Calculated properties

According to r²SCAN, orthorhombic Ti3GaC (No. 63) has a shear elastic modulus of 115 GPa and an elastic modulus of 278 GPa.

According to r²SCAN, trigonal TaNbCH (No. 156) has a shear elastic modulus of 123 GPa and an elastic modulus of 316 GPa.

At the r2SCAN+rVV10 level, trigonal BaCd2P2 (No. 164) shows a shear elastic modulus of 36 GPa and an elastic modulus of 89 GPa.

According to r²SCAN, monoclinic TaV5C4 (No. 12) has a shear elastic modulus of 121 GPa and an elastic modulus of 312 GPa.

According to r²SCAN, In3SnO6 (R-3) has a shear elastic modulus of 52 GPa and an elastic modulus of 139 GPa.

According to r²SCAN, tetragonal V5Ni4P4 (No. 87) has a shear elastic modulus of 116 GPa and an elastic modulus of 297 GPa.

At the r2SCAN+rVV10 level, trigonal InGaTeO6 (No. 150) shows a shear elastic modulus of 78 GPa and an elastic modulus of 206 GPa.

According to r2SCAN+rVV10, Cd4OS3 (I-42m) has a shear elastic modulus of 15 GPa and an elastic modulus of 43 GPa.